At the HSE06-D3(BJ)//r2SCAN+rVV10 level, the etch step (*O)2Si(OH)2 + HF(g) + HF(g) → (*O)2SiF(OH) + HF(g) + H2O(g) (HF replacing OH, with a second HF as the proton's relay) on amorphous SiO2 with 4.1 OH per nm² (at a site where one Si atom starts bonded to O at 1.60, O at 1.63, O at 1.64, O at 1.64 Å, 1.45 nm² cell) (remark: not checked against measurements; one patch of a glass that a learned potential made; one site of one small amorphous model; the surface is metastable, as it has a lower form) shows a pre-reaction coadsorption energy of both molecules, negative when bound of -1.22 eV, a ΔE_rxn (separated reactants → separated products) of -0.11 eV, an overall reaction energy at the most favorable site found, separated reactants to separated products of -0.27 eV, a reaction energy to the adsorbed products, referenced to the separated reactants, excluding desorption of -0.94 eV and a combined desorption energy of the two gas-phase products of 0.83 eV.

At the HSE06-D3(BJ)//r2SCAN+rVV10 with a CCSD(T) cluster correction level, the etch step (*N)2(*NH)SiCl + HF(g) + H2O(g) → (*N)2SiClF + *NH2 + H2O(g) (HF breaking the Si-N back bond (to *NH), with H2O as the proton's relay) on β-Si3N4(0001) with 6.0 Cl and 6.0 NH per nm² (1.50 nm² cell) (remark: not checked against measurements) shows a ΔE_ads of the co-adsorbed reactant pair (negative if favorable) of -0.60 eV.

According to rev-vdW-DF2//r2SCAN+rVV10, the etch step (*Si)GeCl3 + HF(g) + H2O(g) → *SiH + GeCl3F(g) + H2O(g) (HF breaking the last Ge-Si back bond, with H2O as the proton's relay) on (111) surface of silicon with every outermost atom terminated by a single hydrogen atom (cell area 1.15 nm²) (remark: not checked against measurements) has a ΔE_ads of the co-adsorbed reactant pair (negative if favorable) of -0.80 eV, a ΔE (separated reactants → separated products) of 0.43 eV, an E(adsorbed products) − E(separated reactants) of -0.04 eV and an E_des (both gaseous products together) of 0.47 eV.